Relaxed structures from a DFT study of the gas-phase abstraction Rh(MeCp)(chd) + NH2 → Rh(cyclo[CH2CHCHCHCHCH])(MeCp) + NH3; chd: 1,3-cyclohexadiene

They can include metastable forms and fragments. Learned potentials proposed many of the starting structures.

The reactants' complex (12 C, 17 H, 1 N and 1 Rh atoms, doublet), relaxed in ωB97X-D3(BJ):
31
pbc="F F F"
Rh -0.78 0.262 -0.417
C 0.163 -2.514 -2.014
H -0.208 -3.391 -2.569
H 0.955 -2.046 -2.617
H 0.616 -2.879 -1.079
C -0.949 -1.543 -1.74
C -1.285 -0.399 -2.525
H -0.742 -0.044 -3.4
C -2.421 0.222 -1.922
H -2.914 1.128 -2.274
C -2.86 -0.598 -0.829
H -3.716 -0.404 -0.184
C -1.942 -1.668 -0.708
H -1.973 -2.457 0.044
C 2.052 1.368 0.26
H 2.42 1.932 -0.603
C 1.302 0.115 0.014
H 1.705 -0.527 -0.776
C 0.564 -0.46 1.072
H 0.437 -1.548 1.079
C 0.533 0.231 2.433
H -0.309 0.936 2.471
H 0.356 -0.517 3.222
C 1.837 0.992 2.712
H 1.7 1.66 3.577
H 2.641 0.286 2.999
C 2.305 1.781 1.51
H 2.903 2.683 1.678
N -0.833 2.088 0.184
H -0.024 2.571 0.55
H -1.532 2.738 -0.147
